With rev-vdW-DF2, we obtain for the reaction (1/2) Al2(NiPr2)2H4(cr) → AlC6H16N(g) (molecular solid, C2/c, 2 f.u. per primitive cell) (remark: this method missed its lab check on differences between like compounds; this functional's sublimation energies depend on the pseudopotentials) a static sublimation energy (no vibrations) of 150.6 kJ/mol and a sublimation enthalpy at 298 K of 143.7 kJ/mol.

Calculations on the gas-phase reaction SiH(CH3)3 + N2H4 → Si(CH3)3(NHNH2) + H2 with ωB97M-V//ωB97X-D3(BJ) yield a reaction enthalpy at 298 K of -50.7 kJ/mol, a Gibbs energy of reaction at 100 °C and 1 bar of -40.1 kJ/mol, a Gibbs energy of reaction at 200 °C and 1 bar of -37.7 kJ/mol, a Gibbs energy of reaction at 300 °C and 1 bar of -35.6 kJ/mol and a Gibbs energy of reaction at 400 °C and 1 bar of -33.8 kJ/mol.

With RPBE//rev-vdW-DF2, we obtain for the reaction MoH2Cp2* → MoH2(cyclo[CCHCHCHCH])(Cp)* + H* on Mo(110) precovered with 11.4 NH per nm² (lateral cell area: 1.75 nm²) (remark: it may split as it lands; the layer rearranges into a higher form than its reference, and a lower one may exist; the barrier may be too low, as DFT didn't follow the whole path; the reactant is unbound in this method, so this means little) an activation barrier from the adsorbed reactant of 2.88 eV.

Calculations on h-BN-like bulk Al0.67Sc0.33N (layers kept flat) with 18.8% of the cations replaced by Zn and 6.25% of the N atoms removed for charge compensation (σ = 0, single SQS configuration, Al23Sc16Zn9N45) with r2SCAN (remark: the same calculation in HSE06 missed its lab check) yield a calculated band gap (counting any defect levels) of 1.27 eV.

Calculations on the first intermediate in the aqueous cleavage of the Si-N bond of Si(NHSiH3)(NH2)2-NHSiH3 (a cluster model of silicon nitride) by OH⁻ (3 further explicit waters, etchant at 1 mol/L, associative path; at this point: adduct) with B3LYP-D4/C-PCM yield a Si-N distance (bond to the leaving group) of 1.771 Å, a Si-O distance (new bond) of 1.846 Å and an angle between the new bond and the bond to the leaving group of 91 degrees.

With r2SCAN, we obtain for interstitial gold (Au_{i}) diffusion in zinc blende SiGe (an ordered alloy, path: the lowest for long-range travel, charge +1) (remark: a rival form or path lies close; not checked against measurements) a lowest principal value of the saddle's elastic dipole less the ground state's orientation average (positive if it expands the crystal) of -3.5 eV, a middle principal value of the saddle's elastic dipole less the ground state's orientation average (positive if it expands the crystal) of -1.6 eV and a highest principal value of the saddle's elastic dipole less the ground state's orientation average (positive if it expands the crystal) of 0.1 eV.

With r2SCAN, we obtain for a (Si2Ga)≡N• dangling bond near the Si3N4/polar GaN interfaces (1.3 Å into the amorphous Si3N4 from interface 1, the Ga face, (0001), of GaN against Si3N4, total charge +1, reaction: N-H + H on an anion → bare N + H2) (remark: one path at one site in one model; more than one step, with one saddle converged; a lower spin state wasn't relaxed; no saddle lies above both ends; only H's modes are counted, with one too many at the saddle; not checked against measurements) a zero-point correction to the forward barrier (with hydrogen) of -0.240 eV, a zero-point correction to the forward barrier (with deuterium) of -0.170 eV, a zero-point correction to the reverse barrier (with hydrogen) of -0.042 eV, a zero-point correction to the reverse barrier (with deuterium) of -0.030 eV, a zero-point correction to the reaction energy (with hydrogen) of -0.198 eV and a zero-point correction to the reaction energy (with deuterium) of -0.140 eV.

With r2SCAN, we obtain for C at the (10-13)[1-210] symmetric tilt grain boundary in hcp Ru (one solute atom per 0.67 nm²) (remark: only its sign was checked against measurements; the host has moments that may be an artifact) a Rice-Wang change in the work of separation per solute atom (negative if embrittling) (solute at its most stable site on either fracture surface) of -0.37 eV and a change in the work of separation per area (solute at its most stable site on either fracture surface) of -0.09 J/m².

Calculations on a-In-Ga-Zn-O (In:Ga:Zn = 2:2:1) containing an F_i defect (fluoride site in the -1 state, F bound to 2 In (2.13, 2.16 Å), EF at the CB edge, ref. ½F2) with HSE06 (remark: a learned potential made the glass; not checked against measurements; one site in one model) yield a formation energy (charge -1) of -2.97 eV.

Calculations on the fragmentation of ZrS into zirconium and sulfur atoms in the vapor phase with r2SCAN-D4//ωB97X-D3(BJ) (remark: not checked against measurements; a ground state's spin is unsure; an atom's spin-orbit lowering may be too small) yield a bond dissociation energy at 0 K of 5.86 eV.

Calculations on CH3NCH* → CH3N* + CH* on Al-terminated θ-CuAl2(001) with optB88-vdW//rev-vdW-DF2 (remark: the same calculation in rev-vdW-DF2 missed its lab check) yield an activation barrier from the adsorbed reactant of 1.01 eV.

Calculations on the gas-phase dissociative electron attachment e⁻ + HfOI2 → HfOI⁻ + I with ωB97M-V//ωB97X-D3(BJ) (remark: not checked against measurements) yield a thermochemical threshold energy at 0 K of 1.50 eV.

With LDA on r2SCAN geometries, we obtain for the twin lamella three spacings thick on (111) in gallium nitride (GaN) in No. 216 (for the two interfaces together) (remark: not checked against measurements) a fault energy of -46.3 mJ/m².

With ωB97M-V//ωB97X-D3(BJ), we obtain for the gas-phase dissociation NiCl2(NHMe2)⁻ → NiCl2⁻ + HNMe2 (remark: not checked against measurements) a dissociation energy at 0 K of 0.38 eV.

Calculations on CH3CH(CH3)CH3(a) → CH3C(CH3)CH3(a) + H(a) on HfN(100)-Hf/N with RPBE//rev-vdW-DF2 (remark: not checked against measurements; the program warned about an electronic state) yield a reaction energy (each species adsorbed separately) of 0.00 eV.

Calculations on a Sn atom (bonded to 6 O at 2.05 to 2.08 Å; 6.4 Å into the rutile SnO2 from the interface) in a stack of amorphous SiO2 on rutile SnO2(101) with r2SCAN ΔSCF on HSE06 geometries (remark: atoms' shifts narrowly missed their lab check; one small model of the interface) yield a core-level Sn 3d binding-energy shift (relative to the mean line inside the rutile SnO2) of 0.06 eV.

With r2SCAN+rVV10, we obtain for H2 adsorbed on amorphous Al2O3 with 7.2 OH per nm², carrying the product of Mo(cht)(CO)3 → Mo(cht)(CO)2* + CO (slab cell with a surface area of 1.11 nm²) (remark: not checked against measurements; one patch of a glass that a learned potential made; the slab has a lower form) a molecular adsorption energy (negative if bound) of -0.14 eV.

Calculations on a single Mo adatom on Cu(111) under 3% of biaxial compression with transition-state theory on PBEsol with r2SCAN+rVV10's prefactor (remark: not checked against measurements; only a scale, as the barrier is under 3 kT) yield a rate per path of hopping in the easiest direction (25 °C) of 5.3e+11 s⁻¹, a rate per path of hopping in the easiest direction (100 °C) of 6e+11 s⁻¹, a rate per path of hopping in the easiest direction (250 °C) of 6.9e+11 s⁻¹ and a rate per path of hopping in the easiest direction (400 °C) of 7.5e+11 s⁻¹.

With r2SCAN+rVV10, we obtain for wurtzite GaN alloyed with Zn and Ti at 16.7% and 16.7% of the cation sites, respectively (σ = 0, single SQS configuration, Ga32Zn8Ti8N48) (remark: not checked against measurements) a longitudinal sound speed along c at open circuit of 7.59 km/s.

Calculations on S in place of one Si atom in the top plane of the Si-terminated MnP-type RhSi(011) surface (cell edges b₀ < a₀ < c₀) with r2SCAN+rVV10 on rescaled rev-vdW-DF2 geometries (remark: the same calculation in rev-vdW-DF2 missed its lab check on pure metals; reference state: run without spin, though it may be magnetic) yield a segregation energy (from the like site 4.2 Å deep, negative if this site is favored) of -1.43 eV.

Calculations on a 4-layer stack of InSe in AbbA CaaC AbbA BccB stacking (bottom-up stacking notation, uppercase anions) with optB86b-vdW (remark: not checked against measurements) yield a valence band maximum relative to the vacuum above of -5.608 eV and a conduction band minimum relative to the vacuum above of -4.933 eV.

Calculations on interstitial Na in rutile GeO2 in P42/mnm (in the lowest form on its migration path) with HSE06 (remark: not checked against measurements) yield a relaxation volume (charge +1, Fermi level at the valence band top) of 13.6 Å³ and a relaxation volume (charge +1, Fermi level at the conduction band bottom) of 22.0 Å³.

Calculations on gaseous RuS2 (name: ruthenium disulfide) with PBE0-D3(BJ)//ωB97X-D3(BJ) (remark: not checked against measurements; a ground state's spin is unsure) yield an adiabatic ionization energy (the cation is rearranged) of 7.69 eV, a vertical electron affinity of 2.46 eV, an adiabatic electron affinity of 2.66 eV and an anion vertical detachment energy of 2.76 eV.

With rev-vdW-DF2//r2SCAN+rVV10, we obtain for the clean Pt(111) surface after uptake of 5.0 H atoms/nm² (A = 0.80 nm² per surface cell) (remark: r2SCAN+rVV10 missed its lab check on level shifts; r2SCAN+rVV10's magnetism here may be an artefact) a work function of 5.72 eV and a change in work function from the unmodified surface of -0.21 eV.

Calculations on gaseous Te(tBu)⁺ (triplet, cation of: (tert-butyl)tellurium) with B2GP-PLYP-D3(BJ)//ωB97X-D3(BJ) (remark: the singlet is spin-contaminated, so the true gap is probably about twice this) yield an electronic energy of the singlet relative to the triplet of 0.38 eV.

With r2SCAN+rVV10, we obtain for a vacuum-separated Hf0.5Zr0.5O2 (211) slab containing 3 cation planes and constructed from the antipolar orthorhombic structure (space group Pbca) (hkl relative to a 10.0 Å × 5.2 Å × 5.1 Å cell, alternating Hf and Zr cation planes, unpassivated) (remark: not checked against measurements; the k-mesh can miss a band edge) an electron affinity (from the bulk band edge, mean of both faces) of 3.00 eV.

Calculations on gaseous B(CH2tBu)Cl2 with PBE0-D3(BJ) yield a dipole moment of 1.65 D, a HOMO energy of -8.62 eV, a calculated HOMO-LUMO gap of 7.24 eV, a zero-point energy of 411.4 kJ/mol, a standard entropy at 298 K of 411 J/(mol K) and a harmonic wavenumber of the strongest infrared band of 945 cm-1.

Calculations on one CO2 molecule in amorphous SiCN:H dielectric whose H atomic fraction is 39% (represented by Si36N22C28H54) (closest guest–host pair C···H at 2.12 Å, in one cell's bottleneck centred 1.96 Å from the nearest atom of the glass without the guest) with r2SCAN+rVV10 (remark: the glass is a bond-switching model; for the intact gas, which may also react with the glass) yield a length of the hop over the barrier of 4.4 Å, a largest net move of an atom of the glass in the hop over the barrier of 1.2 Å, a barrier of that single hop from its shallower side (at coarser settings) of 0.14 eV and a barrier of that single hop from its deeper side (at coarser settings) of 0.46 eV.

Calculations on an O atom (of a hydroxyl; neighbours Ga at 2.02 Å (which has 5 O), In at 2.28 Å (6 O), In at 2.33 Å (5 O); H at 0.983 Å; 0.98 Å from the defect) at interstitial H (charge +1; as a hydroxyl; nearest metals In at 2.5 Å, In at 2.7 Å, In at 2.7 Å, Ga at 2.7 Å and Ga at 2.8 Å) in amorphous InGaZnO4 with r2SCAN (remark: not checked against measurements; a learned potential made the glass; without the cell's charged background, about 0.2 eV higher per unit of positive charge; with the core hole its sign may differ) yield an initial-state O 1s binding-energy shift (relative to its element's mean in the defect-free film) of 1.07 eV and an initial-state O 1s binding-energy shift (relative to the same atom without the defect) of 1.28 eV.

Calculations on the gas-phase dissociative electron attachment e⁻ + SiHClBr2 → SiHBr2 + Cl⁻ with CCSD(T)//ωB97X-D3(BJ) (remark: not checked against measurements) yield a thermochemical threshold energy at 0 K of 1.09 eV.

With ωB97M-V//ωB97X-D3(BJ), we obtain for the gas-phase dissociative ionization e⁻ + Hf(O)H → HfH⁺ + O + 2 e⁻ (remark: not checked against measurements; spin-contaminated) a thermochemical threshold energy at 0 K of 14.38 eV.

With HSE06 on r2SCAN geometries, we obtain for an In atom (bonded to 5 O; to 6 O without the defect; 2.35 Å from the defect) at an O vacancy (charge 0; the missing O was bonded to 3 In; nearest metals In at 1.4 Å, In at 2.1 Å, In at 2.4 Å, In at 3.3 Å and In at 3.3 Å) in amorphous In-Zn oxide (In:Zn = 2:1) (remark: such values missed their lab check, which had only other elements; a learned potential made the glass; the sign means little, as η is near 1) a quadrupole coupling C_Q of ¹¹⁵In of -194 MHz.